DFT results

Mn<sub>2</sub>Fe [#15], (001) surface plane, thickness t = 9.8 Å by vdW-DF3-opt1 => E<sub>vac</sub> − E<sub>F</sub> 5.2 eV
WSnS4 [Pmmn], sheet, 1 layer by rVV10 => E<sub>vac</sub> − E<sub>F</sub> 6.0 eV
Cu7Zn2, (10-10) film, about 12 Å thick, with Ni for the outermost Cu by DFT-HSE06 (remark: doubtful) => E<sub>vac</sub> − E<sub>F</sub> 4.5 eV
WMo<sub>2</sub>Ge<sub>4</sub>Si<sub>2</sub> [#42], (100) surface plane, thickness t = 9.2 Å by DFT-PBEsol => E<sub>vac</sub> − E<sub>F</sub> 4.4 eV
Au<sub>2</sub>GaSn<sub>2</sub> [#36], (110) surface plane, thickness t = 8.1 Å by MS-B86bl => E<sub>vac</sub> − E<sub>F</sub> 4.1 eV
TaCo<sub>8</sub> [#139], (110) surface plane, thickness t = 10.6 Å by DFT-r2SCAN => E<sub>vac</sub> − E<sub>F</sub> 4.4 eV
VPd, slab cut parallel to the (001) plane, roughly 12 Å in thickness, outermost Pd sites occupied by Ag by HSE03 => E<sub>vac</sub> − E<sub>F</sub> 4.1 eV
LaPt3Al2 [Cmcm], (110) surface, 6.3 Å film by DFT-HSE06 => E<sub>vac</sub> − E<sub>F</sub> 3.7 eV